DFT results

| Crystal | Space group | System | Theory | Remark | Result |
|---|---|---|---|---|---|
| Co5IrNb2 | Amm2, #38 | - | MACE-MPA-0 (machine-learned potential) | - | lowest Γ-point phonon frequency excluding acoustic modes (imaginary reported as negative) 101.9 cm⁻¹ |
| GaInAsP | Pmm2, #25 | - | GGA-PBE | - | lowest Γ-point phonon frequency excluding acoustic modes (imaginary reported as negative) 67.32 cm⁻¹ |
| Mg3ZnSe4 | P-6m2 | - | MACE-MPA-0 (machine-learned potential) | - | lowest Γ-point phonon frequency excluding acoustic modes (imaginary reported as negative) -74.49 cm⁻¹ |
| demicheleite-(Cl) (bismuth sulfochloride) | Pnma, #62 | under biaxial strain of -1.5% in the (001) plane | PBE+D3(BJ) | - | lowest Γ-point phonon frequency excluding acoustic modes (imaginary reported as negative) 32.21 cm⁻¹; mean clamped-ion dielectric constant 7.590; polarization-averaged long-wavelength refractive index 2.755 |
| tungsten phosphide (WP) | I4_1md, #109 | - | r²SCAN | - | lowest Γ-point phonon frequency excluding acoustic modes (imaginary reported as negative) 114.7 cm⁻¹ |
| Sc3GaAl2N6 | P3m1 | - | PET-OMat-S (machine-learned potential) | - | lowest Γ-point phonon frequency excluding acoustic modes (imaginary reported as negative) 39.40 cm⁻¹ |
| BiSnSbTe4 | - | sheet, strained +3% along both in-plane axes | GGA-PBEsol | - | lowest Γ-point phonon frequency excluding acoustic modes (imaginary reported as negative) 29.55 cm⁻¹ |
| B2 MnNi | - | under biaxial strain of +2% in the (001) plane | GGA-PBE | - | lowest Γ-point phonon frequency excluding acoustic modes (imaginary reported as negative) 228.7 cm⁻¹ |
| InScO3 | R3c, #161 | - | GGA-PBEsol | - | lowest Γ-point phonon frequency excluding acoustic modes (imaginary reported as negative) 139.2 cm⁻¹ |
| V2TiRuO8 | Cm, #8 | - | MACE-MPA-0 (machine-learned potential) | - | lowest Γ-point phonon frequency excluding acoustic modes (imaginary reported as negative) 113.7 cm⁻¹ |
| Mn2SeTe | P-6m2, #187 | - | PET-OMat-S (machine-learned potential) | - | lowest Γ-point phonon frequency excluding acoustic modes (imaginary reported as negative) 109.2 cm⁻¹ |
| NbBiLi2O6 | R3, #146 | - | MACE-MPA-0 (machine-learned potential) | - | lowest Γ-point phonon frequency excluding acoustic modes (imaginary reported as negative) 140.7 cm⁻¹ |
| AuAgSn2In2 | P-6m2 | - | PET-OMat-S (machine-learned potential) | - | lowest Γ-point phonon frequency excluding acoustic modes (imaginary reported as negative) -41.13 cm⁻¹ |
| NiCo2Ta3Si3 | P3m1, #156 | - | PET-OMat-S (machine-learned potential) | - | lowest Γ-point phonon frequency excluding acoustic modes (imaginary reported as negative) 65.85 cm⁻¹ |
| ZnMgSi2O6 | R3, #146 | - | MACE-MPA-0+D3(BJ) (machine-learned potential) | - | lowest Γ-point phonon frequency excluding acoustic modes (imaginary reported as negative) 150.5 cm⁻¹ |
| Al2Ni | Immm, #71 | under biaxial strain of -0.8% in the (001) plane | r²SCAN | - | lowest Γ-point phonon frequency excluding acoustic modes (imaginary reported as negative) 211.0 cm⁻¹ |
| ZnHgSTe | R3m, #160 | - | SevenNet-0 (machine-learned potential) | - | lowest Γ-point phonon frequency excluding acoustic modes (imaginary reported as negative) 41.77 cm⁻¹ |
| cuprous oxide (Cu2O) | Pn-3m, #224 | - | RPBE | - | lowest Γ-point phonon frequency excluding acoustic modes (imaginary reported as negative) 73.20 cm⁻¹ |
| FeCrB8 | P2/m, #10 | - | MACE-MPA-0 (machine-learned potential) | - | lowest Γ-point phonon frequency excluding acoustic modes (imaginary reported as negative) 226.8 cm⁻¹ |
| Rb2CaH4 | I4/mmm | -1% biaxial strain in the (110) plane | r²SCAN | - | lowest Γ-point phonon frequency excluding acoustic modes (imaginary reported as negative) 58.63 cm⁻¹ |
| RuSe2 | Pa-3 | - | PET-OMAD-S (machine-learned potential) | - | lowest Γ-point phonon frequency excluding acoustic modes (imaginary reported as negative) 131.4 cm⁻¹ |
| PbSi4C5 | R3m, #160 | under biaxial strain of -3.6% in the (0001) plane | PET-OMat-S (machine-learned potential) | - | lowest Γ-point phonon frequency excluding acoustic modes (imaginary reported as negative) 66.42 cm⁻¹ |
| In2CuCo | P4/mmm, #123 | - | GGA-PBEsol | not the ground state | lowest Γ-point phonon frequency excluding acoustic modes (imaginary reported as negative) 103.0 cm⁻¹ |
| RuMgAs2 | R3m, #160 | - | PET-OMAD-S (machine-learned potential) | - | lowest Γ-point phonon frequency excluding acoustic modes (imaginary reported as negative) 19.00 cm⁻¹ |
| SnZrPb2O6 | P4mm, #99 | - | MACE-MPA-0 (machine-learned potential) | - | lowest Γ-point phonon frequency excluding acoustic modes (imaginary reported as negative) -65.44 cm⁻¹ |
| Zn2NiTi | Fm-3m, #225 | - | MACE-MPA-0 (machine-learned potential) | - | lowest Γ-point phonon frequency excluding acoustic modes (imaginary reported as negative) 130.1 cm⁻¹ |
| Sn2GeSi | Pmm2, #25 | +2% (001) biaxial strain, out-of-plane dimension fixed | PET-OMat-S (machine-learned potential) | - | lowest Γ-point phonon frequency excluding acoustic modes (imaginary reported as negative) 62.32 cm⁻¹ |
| Heusler FeRu2Si | - | - | MACE-MPA-0 (machine-learned potential) | - | lowest Γ-point phonon frequency excluding acoustic modes (imaginary reported as negative) 203.4 cm⁻¹ |
| Ga2Al2P3As | Amm2 | +2.4% uniaxial strain along [010], other dimensions held | GGA-PBE | - | lowest Γ-point phonon frequency excluding acoustic modes (imaginary reported as negative) 80.46 cm⁻¹; mean clamped-ion dielectric constant 10.08; polarization-averaged long-wavelength refractive index 3.175 |
| V2CO | P-6m2, #187 | - | SevenNet-0 (machine-learned potential) | doubtful: it relaxed to a cell whose proportions differ from the given one's by over 8% | lowest Γ-point phonon frequency excluding acoustic modes (imaginary reported as negative) -301.9 cm⁻¹ |
| WC-type molybdenum phosphide | - | under biaxial strain of -0.75% in the (0001) plane | CHGNet 0.3.0 (machine-learned potential) | - | lowest Γ-point phonon frequency excluding acoustic modes (imaginary reported as negative) 264.4 cm⁻¹ |
| CdI2 | - | sheet, +2% biaxial strain in its plane | MACE-MPA-0 (machine-learned potential) | - | lowest Γ-point phonon frequency excluding acoustic modes (imaginary reported as negative) 42.76 cm⁻¹ |